Simulation summary

## Ag2AlBS4 (No. 82)
PBEsol results
hole conductivity effective mass (directional harmonic mean): 0.837 m₀
shear modulus (VRH average): 23.91 GPa
VRH Young's modulus: 65.78 GPa
elastic constant C11: 115.5 GPa
elastic constant C12: 76.46 GPa

## RaSe2 (No. 15)
mTASK results
remark: doubtful
hole conductivity effective mass (directional harmonic mean): 1.623 m₀

## KHg2AlS4 (No. 23)
r2SCAN results
hole conductivity effective mass (directional harmonic mean): 1.401 m₀

## Mg2Hg4Te3Se3 (No. 1)
LAK results
hole conductivity effective mass (directional harmonic mean): 0.170 m₀

## NaBO2 (sodium metaborate) (No. 9)
MGGAC results
remark: doubtful
hole conductivity effective mass (directional harmonic mean): 2.924 m₀

## LiAlTe2 (lithium aluminum ditelluride) (No. 164)
PBEsol results
hole conductivity effective mass (directional harmonic mean): 0.335 m₀
shear modulus (VRH average): 23.30 GPa
VRH Young's modulus: 58.74 GPa
elastic constant C11: 91.12 GPa
elastic constant C12: 34.18 GPa

## LiSc2TaO6 (No. 146)
optPBE-vdW results
remark: doubtful
hole conductivity effective mass (directional harmonic mean): 3.262 m₀

## SrBe2PAs (I4mm)
r2SCAN results
hole conductivity effective mass (directional harmonic mean): 0.233 m₀
shear modulus (VRH average): 37.41 GPa
VRH Young's modulus: 95.34 GPa
elastic constant C11: 175.0 GPa
elastic constant C12: 11.87 GPa

## BaSr3Mg2Sb2As2 (Cm)
HSE06 results
hole conductivity effective mass (directional harmonic mean): 0.430 m₀
shear modulus (VRH average): 23.01 GPa
VRH Young's modulus: 57.29 GPa
highest Γ-point phonon frequency of the simulation cell: 255.1 cm-1
ΔH_mix relative to BaSr3Mg2Sb4 (Cm) and BaSr3Mg2As4 (Cm): -3.720 meV per atom
Poisson's ratio (Voigt–Reuss–Hill average): 0.245

## ordered AgHgScTe0.5S2.5 (No. 1)
BEEF-vdW results
remark: doubtful
hole conductivity effective mass (directional harmonic mean): 0.627 m₀

## RbBiCl3F (No. 8)
r2SCAN results
remark: doubtful
hole conductivity effective mass (directional harmonic mean): 2.370 m₀

## K2LaYTe4 (No. 10)
LDA results
hole conductivity effective mass (directional harmonic mean): 0.377 m₀

## ordered Hg0.25Mg0.75Te0.5Se0.5 (No. 38)
r2SCAN results
hole conductivity effective mass (directional harmonic mean): 0.329 m₀
highest Γ-point phonon frequency of the simulation cell: 294.0 cm-1
ΔH_mix relative to HgMg3Te4 (Amm2) and HgMg3Se4 (Amm2): 16.39 meV per atom

## ordered ZnAl0.25Ga0.75PO (No. 1)
PBEsol results
hole conductivity effective mass (directional harmonic mean): 1.037 m₀
shear modulus (VRH average): 42.86 GPa
VRH Young's modulus: 112.3 GPa
highest Γ-point phonon frequency of the simulation cell: 622.4 cm-1
ΔH_mix relative to ZnGaPO (Pca21) and ZnAlPO (Pca21): 0.229 meV per atom
Poisson's ratio (Voigt–Reuss–Hill average): 0.310

## half-Heusler ZrPdGe
LDA results
hole conductivity effective mass (directional harmonic mean): 0.522 m₀

## SnPb3Cl4I4 (No. 1)
r2SCAN+rVV10 results
hole conductivity effective mass (directional harmonic mean): 2.027 m₀
highest Γ-point phonon frequency of the simulation cell: 209.9 cm-1
ΔH_mix relative to PbClI (C2/m) and SnClI (C2/m): 0.930 meV per atom

## Sr2SnSe3 (No. 164)
AM05 results
hole conductivity effective mass (directional harmonic mean): 0.447 m₀

## NaIrS2 (P-3m1)
r2SCAN results
hole conductivity effective mass (directional harmonic mean): 0.914 m₀

## ordered Sc0.4In0.4Ga0.2N (No. 166)
PBEsol results
remark: doubtful
hole conductivity effective mass (directional harmonic mean): 0.650 m₀

## MgZn4HgSe4Te2 (No. 8)
r2SCAN results
hole conductivity effective mass (directional harmonic mean): 0.268 m₀
highest Γ-point phonon frequency of the simulation cell: 257.8 cm-1
ΔH_mix relative to MgZn5Se4Te2 (P31m) and MgHg5Se4Te2 (P31m): 5.595 meV per atom

## Rb2SrMgSb2 (No. 115)
PBEsol results
remark: doubtful
hole conductivity effective mass (directional harmonic mean): 2.444 m₀

## ordered AlP0.4As0.6 (No. 8)
WC results
hole conductivity effective mass (directional harmonic mean): 0.305 m₀

## BeZn4S3Te2 (No. 160)
PBEsol results
hole conductivity effective mass (directional harmonic mean): 0.271 m₀
shear modulus (VRH average): 29.52 GPa
VRH Young's modulus: 76.91 GPa
elastic constant C11: 105.3 GPa
elastic constant C12: 44.83 GPa

## Pb2CdSeSTe (Cm)
r2SCAN results
hole conductivity effective mass (directional harmonic mean): 0.474 m₀
highest Γ-point phonon frequency of the simulation cell: 205.5 cm-1
ΔH_mix relative to Pb2CdSe2Te (P3m1) and Pb2CdS2Te (P3m1): 3.550 meV per atom

## Li2ZnSiSe2S2 (No. 5)
PBEsol results
hole conductivity effective mass (directional harmonic mean): 0.884 m₀
shear modulus (VRH average): 18.97 GPa
VRH Young's modulus: 49.59 GPa
Poisson's ratio (Voigt–Reuss–Hill average): 0.307
longitudinal wave speed c_L in a polycrystal: 4.531 km/s

## Cu3TaSeS2Te (No. 8)
r2SCAN results
hole conductivity effective mass (directional harmonic mean): 0.587 m₀
highest Γ-point phonon frequency of the simulation cell: 410.4 cm-1
ΔH_mix relative to Cu3TaS3Te (R3m) and Cu3TaSe3Te (R3m): -0.232 meV per atom

## LuAlCO (P63mc)
r2SCAN results
hole conductivity effective mass (directional harmonic mean): 0.575 m₀

## CuBOSe (No. 9)
TASK results
hole conductivity effective mass (directional harmonic mean): 0.980 m₀

## BeCdSe2 (No. 122)
LDA results
hole conductivity effective mass (directional harmonic mean): 0.350 m₀

## Gd4O4SeS (No. 12)
HSE06 results
hole conductivity effective mass (directional harmonic mean): 0.705 m₀
shear modulus (VRH average): 64.13 GPa
VRH Young's modulus: 162.5 GPa
highest Γ-point phonon frequency of the simulation cell: 505.4 cm-1
maximum spin magnetic moment on a single atom: 6.940 μ_B
ΔH_mix relative to Gd2O2S (P-3m1) and Gd2O2Se (P-3m1): 5.287 meV per atom

## Rb2GaScO4 (P2/m)
r2SCAN results
hole conductivity effective mass (directional harmonic mean): 1.282 m₀

## ordered AlTa0.5Nb0.5O4 (No. 44)
PBEsol results
hole conductivity effective mass (directional harmonic mean): 1.808 m₀
shear modulus (VRH average): 115.6 GPa
VRH Young's modulus: 295.9 GPa
highest Γ-point phonon frequency of the simulation cell: 859.5 cm-1
ΔH_mix relative to AlNbO4 (I41md) and AlTaO4 (I41md): 0.095 meV per atom
Poisson's ratio (Voigt–Reuss–Hill average): 0.280